Formula  Space group  Case  expt.  Theory  Result
rhodium tantalum oxide RhTaO4  P2/c  Ir_Rh defect, substituted fraction x = 1/4  -  DFT (r2SCAN)  lattice parameter a 4.530 Å; b 5.705 Å; unit cell dimension c 5.136 Å; ⟨d⟩ from the doped site to its 6 NNs 2.043 Å; ΔV/V (per-atom volumes) 0.303 %
hafnium sulfide HfS3  P21/m  Zr_Hf defect, substituted fraction x = 1/12  -  r²SCAN+D3(BJ)  lattice parameter a 5.107 Å; b 3.598 Å; unit cell dimension c 8.973 Å; ⟨d⟩ from the doped site to its 8 NNs 2.635 Å; ΔV/V (per-atom volumes) 0.207 %
FePt3 intermetallic  P4/mmm  W_Fe defect, substituted fraction x = 1/8  -  DFT (r2SCAN)  lattice parameter a 3.899 Å; unit cell dimension c 3.878 Å; ⟨d⟩ from the doped site to its 12 NNs 2.739 Å; ΔV/V (per-atom volumes) 0.598 %
Be2Cd3SSe4  Imm2  -  -  hybrid DFT (HSE06)  lattice parameter a 3.970 Å; b 20.44 Å; unit cell dimension c 5.653 Å; crystallographic density D_x 5.091 g/cc; average nearest-neighbor distance 2.346 Å; average nearest-neighbor distance around Cd (CN = 4) 2.598 Å
niobium oxide NbO  Pm-3m  W_Nb defect, with 4.17% tungsten  -  DFT (r2SCAN)  lattice parameter a 4.213 Å; ⟨d⟩ from the doped site to its 4 NNs 2.078 Å; ΔV/V (per-atom volumes) -0.373 %
scheelite-type CaMoO4  -  Gd_Ca defect, substituted fraction x = 1/4  -  DFT-PBEsol  lattice parameter a 5.201 Å; unit cell dimension c 11.23 Å; ⟨d⟩ from the doped site to its 8 NNs 2.380 Å; ΔV/V (per-atom volumes) -0.780 %
indium gallium antimonide InGa2Sb3  Cc  Zn_Ga defect (site 1 of 2), substituted fraction x = 1/12  -  DFT (r2SCAN)  lattice parameter a 7.657 Å; b 13.31 Å; unit cell dimension c 7.653 Å; ⟨d⟩ from the doped site to its 4 NNs 2.627 Å; ΔV/V (per-atom volumes) -0.331 %
CaPdAg  Imma  -  -  DFT (r2SCAN)  lattice parameter a 5.464 Å; b 5.674 Å; unit cell dimension c 7.790 Å; crystallographic density D_x 6.995 g/cc; average nearest-neighbor distance 2.910 Å; average nearest-neighbor distance around Ca (CN = 16) 3.290 Å
cadmium mercury zinc telluride Cd2Hg3Zn2Te7  P1  Li_Hg defect (site 3 of 3), substituted fraction x = 1/6  -  DFT (r2SCAN)  lattice parameter a 4.477 Å; b 10.25 Å; unit cell dimension c 11.12 Å; ⟨d⟩ from the doped site to its 4 NNs 2.726 Å; ΔV/V (per-atom volumes) -1.491 %
NaGaGeO4  I-4  -  -  hybrid DFT (HSE06)  lattice parameter a 5.092 Å; unit cell dimension c 7.845 Å
Sc4Rh3Cu intermetallic  P4/mmm  -  -  DFT (r2SCAN)  lattice parameter a 3.182 Å; unit cell dimension c 13.19 Å; crystallographic density D_x 6.867 g/cc; average nearest-neighbor distance 2.781 Å; shortest nearest-neighbor distance 2.773 Å
Pt9Zn2In  P4/mmm  -  -  DFT (r2SCAN)  lattice parameter a 3.933 Å; unit cell dimension c 11.83 Å
Hg3Se2Te  Pmm2  Al_Hg defect (site 4 of 4), substituted fraction x = 1/12  -  DFT (r2SCAN)  lattice parameter a 4.461 Å; b 13.52 Å; unit cell dimension c 6.208 Å; ⟨d⟩ from the doped site to its 4 NNs 2.449 Å; ΔV/V (per-atom volumes) -0.845 %
rock-salt ZrN  -  Ta_Zr defect, substituted fraction x = 1/27  -  DFT (r2SCAN)  lattice parameter a 4.578 Å; ⟨d⟩ from the doped site to its 6 NNs 2.246 Å; ΔV/V (per-atom volumes) -0.521 %
CaY3Al8 intermetallic  R3m  Ni_Al defect (site 3 of 4), substituted fraction x = 1/32  -  DFT (r2SCAN)  lattice parameter a 5.547 Å; unit cell dimension c 27.23 Å; ⟨d⟩ from the doped site to its 6 NNs 2.653 Å; ΔV/V (per-atom volumes) -0.875 %
indium gallium aluminum antimonide In2Ga4AlSb7  Imm2  Se_Sb defect (next to 1 Ga and 3 In), substituted fraction x = 1/14  -  DFT (r2SCAN)  lattice parameter a 4.422 Å; b 31.03 Å; unit cell dimension c 6.250 Å; ⟨d⟩ from the doped site to its 4 NNs 2.724 Å; ΔV/V (per-atom volumes) -0.051 %
La8Rh5Ag intermetallic  I-4  -  -  DFT (r2SCAN)  lattice parameter a 9.171 Å; unit cell dimension c 8.892 Å
Nb2MoRu intermetallic  Fm-3m  -  -  DFT (r2SCAN)  lattice parameter a 6.374 Å
ferroelectric LiNbO3  R3c  Zn substituting for Nb, 1 in 8  -  DFT (r2SCAN)  lattice parameter a 5.131 Å; unit cell dimension c 13.96 Å; ⟨d⟩ from the doped site to its 6 NNs 2.070 Å; ΔV/V (per-atom volumes) 0.514 %
TbB2  P6/mmm  -  a = 3.28, c = 3.86 Å (hexagonal), density 8.34 g/cm³ (AlB2 type, calculated from lattice constants)  DFT-PBEsol  lattice parameter a 3.218 Å; unit cell dimension c 3.816 Å; crystallographic density D_x 8.762 g/cc; average nearest-neighbor distance 2.126 Å; shortest nearest-neighbor distance 1.858 Å
Hf2Sn2Ge4SO15  Cm  distant dopant pair  -  DFT-PBEsol  lattice parameter a 9.363 Å; b 12.43 Å; unit cell dimension c 10.41 Å; minimum distance between the two sulfur atoms 3.284 Å
potassium cadmium titanium oxide K2CdTiO4  I-4  -  -  DFT (r2SCAN)  lattice parameter a 5.920 Å
scandium silver zirconium selenide ScAgZrSe4  Imma  Lu_Sc defect, substituted fraction x = 1/4  -  hybrid DFT (HSE06)  lattice parameter a 7.934 Å; b 8.029 Å; unit cell dimension c 11.28 Å; ⟨d⟩ from the doped site to its 6 NNs 2.806 Å; ΔV/V (per-atom volumes) 1.085 %
double perovskite MgLa2GeO6  -  Cd_La defect, substituted fraction x = 1/6  -  DFT (r2SCAN)  lattice parameter a 5.501 Å; unit cell dimension c 13.33 Å; ⟨d⟩ from the doped site to its 3 NNs 2.263 Å; ΔV/V (per-atom volumes) -0.750 %
bismuth rhodium fluoride BiRhF6  R-3  Sb_Bi defect, substituted fraction x = 1/4  -  DFT (r2SCAN)  lattice parameter a 5.238 Å; unit cell dimension c 14.86 Å; ⟨d⟩ from the doped site to its 6 NNs 2.196 Å; ΔV/V (per-atom volumes) -0.302 %
calcium aluminum oxide Ca6Al2O  C2/m  -  -  DFT (r2SCAN)  lattice parameter a 11.91 Å; b 7.078 Å; unit cell dimension c 7.110 Å
La8Ir5Ni  I-4  -  -  DFT (r2SCAN)  lattice parameter a 8.982 Å; unit cell dimension c 8.984 Å
AgTlGeF6  F-43m  vanadium dopant on a Ge site, substituted fraction x = 1/4  -  DFT-PBEsol  lattice parameter a 8.467 Å; ⟨d⟩ from the doped site to its 6 NNs 1.852 Å; ΔV/V (per-atom volumes) 0.132 %
yttrium hafnium nitride YHf2N3  C2/m  -  -  DFT (r2SCAN)  lattice parameter a 5.677 Å; b 9.836 Å; unit cell dimension c 3.260 Å
La9ScSn2 intermetallic  P4/mmm  Ga_Sn defect, substituted fraction x = 1/4  -  DFT (r2SCAN)  lattice parameter a 5.043 Å; unit cell dimension c 15.30 Å; ⟨d⟩ from the doped site to its 12 NNs 3.535 Å; ΔV/V (per-atom volumes) -1.025 %
La2AsTe  R3m  -  -  DFT (r2SCAN)  lattice parameter a 4.379 Å; unit cell dimension c 23.29 Å
silver indium aluminum telluride Ag2InAlTe4  I-4  Cd_Ag defect (site 1 of 2), substituted fraction x = 1/10  -  DFT (r2SCAN)  lattice parameter a 6.457 Å; unit cell dimension c 12.57 Å; ⟨d⟩ from the doped site to its 4 NNs 2.846 Å; ΔV/V (per-atom volumes) 1.202 %